Simulation summary

We ran RPBE ΔSCF on r2SCAN+rVV10 geometries on a C atom (bonded to 2 O, and to N and 2 Ta of the surface) of intact adsorbed CO2 on clean c-TaN(100) with a distorted structure (surface coverage 0.65 nm⁻²) (remark: its lab check passed, but had no case like this; the thin slab distorts; the surface is metastable, as it has a lower form; the slab is probably too thin, so it may be 0.4 eV off; a bond of the surface opens) and found that its C 1s core-level binding energy relative to E_F (calibrated against one experimental peak) is 286.93 eV.
When ZrSSe(S-Zr-Se)/SnS2, halfway between AbC AcB and AbC BaC, ZrSSe on top and its atoms listed from the bottom (stacking order: bottom → top, anions: uppercase, in-plane lattices: strained to match) is calculated with rev-vdW-DF2 (remark: not checked against measurements; sensitive to the choice of valence shells), the E_tot − E_tot(AbC AcB stacking) is 6.74 meV per unit cell and the van der Waals gap (distance between facing atomic planes) is 3.068 Å.